Compound & Symmetry & Case & Method & Remark & Result \\
\hline
clean NiAl(110) surface & - & Si atom (in Cl3Si; bonded to 3 Cl, and to Ni of the surface) of reacted SiCl4 (split into Cl3Si (on Al and Ni) and Cl (on Al and Ni)), 1.08 nm⁻² coverage & RPBE ΔSCF on r2SCAN+rVV10 geometries & not checked against measurements; other products may be lower & Si 2p3/2 binding energy shift relative to Si bonded to 4 Cl in gas-phase SiCl$_4$, with the work function of the adsorbate-free surface added -3.76 eV \\
triclinic ordered Hf$_{0.5}$Zr$_{0.5}$O$_2$ & P$\bar{1}$ & F at an interstitial site, chemically ordered alloy & HSE & - & distance between F and its nearest neighbor Zr in the -1 charge state 2.18 Å \\
dissociative electron ionisation of an isolated PCl$_2$Br molecule giving neutral PClBr, Cl⁺ and 2 outgoing electrons & - & - & r2SCAN-D4//ωB97X-D3(BJ) & not checked against measurements & 0 K thermochemical limit for the reaction 16.23 eV \\
low quartz (silicon dioxide) & - & pair made of H at an interstitial site and a C-for-O substitution, total spin moment of 1 μB in the 0 charge state and 0 μB in the -1 charge state & DD-r2SCAN & such values missed their lab check & vertical optical emission energy, conduction band to defect, charge 0 before capture 2.31 eV; vertical absorption energy for exciting an electron from the defect at charge -1 to the conduction band 4.73 eV; vertical transition energy for radiative hole capture, initial charge state -1 5.85 eV; vertical valence-band-to-defect transition energy, initial charge 0 8.27 eV \\
PH$_3$ adsorbed on the clean Cu(100) surface & - & adsorbed without dissociation, 0.99/nm² & r2SCAN+rVV10 & this method missed its lab check & ΔE$_{ads}$ (negative means binding) -1.05 eV \\
polar orthorhombic (Pca21) Hf0.5Zr0.5O2 with Ga on 6.25% of the cation sites and compensating vacancies on 1.56% of the O sites & - & stress-free, one quasi-random Hf15Zr15Ga2O63 cell & DFT-LDA & not checked against measurements & bulk modulus (Voigt–Reuss–Hill average) 220 GPa; Hill average of the shear modulus, μ$_H$ 97 GPa \\
monoclinic zirconium oxide & P2$_1$/c & pair made of a Ge-for-Zr substitution and a Cl-for-O substitution, charge +1, on the O site with 3 Zr at 2.05 to 2.16 Å, atom: Cl with 1 Ge at 2.32 Å, 2 Zr at 2.50 to 2.53 Å and 8 O at 2.70 to 2.99 Å, part of the defect & r2SCAN ΔSCF & such values missed their lab check, which had only other elements & Cl 2p core-level binding energy shift relative to substitutional Cl on the O site in charge state +1 -0.08 eV; initial-state Cl 2p binding-energy shift with respect to the Cl_O defect with charge +1 -0.02 eV; final-state component of the Cl 2p CLS (vs. Cl_O with q = +1) -0.06 eV \\
cubic scandium trialuminide & Pm$\bar{3}$m & unsupported 0.24-nm-thick nanosheet with (111) faces, made, conduction along [1$\bar{2}$1] at 300 K, thickness of 1 atomic plane & RPBE on rescaled r2SCAN geometries & not checked against measurements & G$_{ball}$/W 2.40 G₀/nm; ballistic conductance per unit area 0.780 ×10¹⁵ S/m²; per-area ballistic conductance ratio (G/A)/(G/A)_bulk 1.40; relative conductivity σ/σ$_{bulk}$ (constant-τ approximation, same τ for both) 0.930 \\
elementary step C$_2$H$_2$_ad → 2 CH_ad on Rh(111) with a B precoverage of 23.8 × 10¹⁴ atoms/cm² & - & slab cell with a surface area of 1.01 nm² & RPBE//rev-vdW-DF2 & the layer has a lower arrangement that the search missed; the surface itself rearranges; counts from the reactant's rearranged layer; the top may be too high, as its layer is in a higher form than the reactant's & transition-state energy referenced to the vapor-phase reactant -1.54 eV \\
otherwise hydrogen-covered germanium (110) face & - & band of the antisymmetric Si-H stretch of SiH3 bonded to Ge (2 modes per cell) at the reacting site after the step SiH4(g) → SiH3* + H* (at two bonded surface atoms (bare Ge and bare Ge)), 1.4 nm² per periodic cell & rev-vdW-DF2 & the product may have lower forms & average length of the stretching bonds 1.494 Å \\
reactant complex of the gas-phase protolysis Nb((CH3)3CN)(N(CH3)2)3 + HCOOH → Nb((CH3)3CN)(N(CH3)2)2(HCOO) + HN(CH3)2 & - & multiplicity: singlet & ωB97X-D3(BJ) & - & hydrogen–nitrogen distance for the bond that the reaction forms 1.58 Å; Mayer bond order of the new H–N bond made by the reaction 0.18 \\
low-density amorphous InGaZnO$_4$ (5.53 g/cm³) & - & O atom (of a hydroxyl; neighbours Ga at 1.87 Å (which has 4 O), In at 2.22 Å (6 O); H at 0.980 Å; 0.98 Å from the defect) at interstitial H (charge +1; as a hydroxyl; nearest metals Ga at 2.4 Å, In at 2.7 Å, Ga at 2.8 Å, Zn at 2.9 Å and Ga at 2.9 Å) & HSE06 on r2SCAN geometries & such values missed their lab check; a learned potential made the glass & ¹⁷O quadrupolar coupling constant C_Q -5.85 MHz; quadrupolar asymmetry 0.67 \\
the aqueous cleavage of the B-O bond of B(OH)2-OSi(OH)3 (a cluster model of borosilicate glass) by HF2⁻ with NH4⁺ & - & 3 further explicit waters, etchant at 1 mol/L, its parts already together, associative path & r2SCAN-D4/SMD//B3LYP-D4 & this method missed its lab check & free energy of the product complex with respect to the isolated reactants at 25 °C -16.0 kJ/mol \\
vanadium on W's site beside C on S's site in free-standing monolayer 2H-WS2 & - & - & rev-vdW-DF2 & not checked against measurements & formation energy when neutral (from bcc V, graphite, bcc W and α-S) 3.64 eV \\
reaction Ru(EtCp)2(g) + 2 CH3OH(g) + 15 O2(g) → Ru(s) + 16 CO2(g) + 13 H2(g) & - & - & CCSD(T) with measured sublimation enthalpies & - & Δ$_r$H(298 K) -62.29 eV \\
Co/β-Mo$_2$N(001) (single adatom, clean surface) & - & - & r2SCAN+rVV10 & this method missed its lab check on barriers; the slab's magnetism may be an artefact & minimum activation energy for surface diffusion by hopping 0.840 eV \\
solid Zr(C5H5)(NMe2)2Cl & - & molecular crystal, sp. gr. P21/c, Z(primitive) = 4, assumed isotypic with the Ti analogue & r2SCAN+rVV10//rev-vdW-DF2 & the same calculation in rev-vdW-DF2 missed its lab check on differences between like compounds & static sublimation energy without vibrational contributions 100.1 kJ/mol; approximate solid-to-gas enthalpy change at 298 K (static energy change − 2RT) 95.1 kJ/mol \\
Σ9 (114)[1$\bar{1}$0] STGB in fcc Ir & - & - & r²SCAN & not checked against measurements; a lower structure may exist; the work of separation may be too high; may not be converged & ideal work of separation 4.85 J/m2 \\
aqueous conversion of [FeF3(OH)(H2O)2]⁻ (distorted octahedral, sextet) to [FeF3(OH)(H2O)]⁻ (trigonal bipyramidal, sextet) & - & equation balanced using liquid H2O & LC-ωPBE-D3(BJ)/SMD//B3LYP-D4 with no outer waters & not checked against measurements & ΔG°(25 °C) -15.1 kJ/mol \\
single O$_2$ molecule in an interstitial position in amorphous 3:1 In-Ga oxide & - & site bordering a void, geometry at charge 0: spin-triplet O$_2$, both O atoms without metal bonds & HSE & a learned potential made the glass; not checked against measurements, and a related check on crystals missed; one site in one model & E$_c$ − ε(0/2-) 0.34 eV; E$_c$ − ε(0/-) 0.39 eV; E$_c$ − ε(-/2-) 0.29 eV \\
dissociation of gaseous HfCl$_3$(NSi$_2$H$_6$) into HfCl$_3$ and NSi$_2$H$_6$ & - & - & r2SCAN-D4//ωB97X-D3(BJ) & not checked against measurements & bond cleavage energy at 0 K 4.80 eV \\
an isolated pair of neutral K and Cd atoms & - & lowest electronic state found, spin-unrestricted & scalar-relativistic r2SCAN & - & excess of α over β electrons at an interatomic distance of 1.3 Å 1; excess of α over β electrons at an interatomic distance of 1.4 Å 1; excess of α over β electrons at an interatomic distance of 1.5 Å 1; excess of α over β electrons at an interatomic distance of 1.6 Å 1; excess of α over β electrons at an interatomic distance of 1.8 Å 1; excess of α over β electrons at an interatomic distance of 2 Å 1 \\
a-HfO$_2$ slab with 6.7 surface OH per nm² & - & reaction BCl3 → BCl2* + Cl*, in-plane cell area 1.19 nm² & ωB97M-V//r2SCAN+rVV10 & not checked against measurements; one patch of a glass that a learned potential made; other bonds change too & reaction energy from the separated reactants to the adsorbed products -2.19 eV \\
beta-trisilicon tetranitride & P6$_3$/m & Zr-for-Si substitution, charge -1, spin 1/2, about Cs symmetry, nucleus: Zr with 5 N at 2.02 to 2.70 Å, part of the defect and with the most spin & PBEsol on HSE06 geometries & not checked against measurements & C$_Q$(⁹¹Zr) -41.0 MHz \\